Simulation summary

Within transition-state theory on HSE06-D3(BJ)//r²SCAN+rVV10, the reaction Si2H6(g) → Si2H5* + H* (dissociative adsorption) at two neighbouring rebonded atoms at a step's foot (bare Si and bare Si) on clean Si(001)-2×1 with rebonded SB steps (4.73 nm² cell) (remark: r2SCAN+rVV10 missed its lab check on barriers; other bonds change too; the steps were kept buckled, though a level form with spins is lower in some methods) is found to have a log₁₀ of the first-order rate constant for reaction from the adsorbed state, in s⁻¹, at 400 °C of 10.6, a log₁₀ of the first-order rate constant for reaction from the adsorbed state, in s⁻¹, at 600 °C of 11.0, a log₁₀ of the first-order rate constant for reaction from the adsorbed state, in s⁻¹, at 800 °C of 11.2 and a log₁₀ of the first-order rate constant for reaction from the adsorbed state, in s⁻¹, at 1000 °C of 11.3.
Within transition-state theory on ωB97M-V//r²SCAN+rVV10, the reaction O-SiMe2(NMe2)* + N2H4 → O-SiMe2(NHNH2)* + HNMe2 (co-reactant's ligand exchange; following O-H* + SiMe2(NMe2)2 → O-SiMe2(NMe2)* + HNMe2; the grafted Si is bonded to one O of the surface) on low-cristobalite SiO2(101) with 4.9 single silanol groups per square nanometre (1.63 nm² cell) (remark: r2SCAN+rVV10 missed its lab check on barriers; a higher saddle may lie on the way) is found to have a log₁₀ of the first-order rate constant for reaction from the adsorbed state, in s⁻¹, at 100 °C of -4.3, a log₁₀ of the first-order rate constant for reaction from the adsorbed state, in s⁻¹, at 200 °C of -0.8, a log₁₀ of the first-order rate constant for reaction from the adsorbed state, in s⁻¹, at 300 °C of 1.5 and a log₁₀ of the first-order rate constant for reaction from the adsorbed state, in s⁻¹, at 400 °C of 3.1.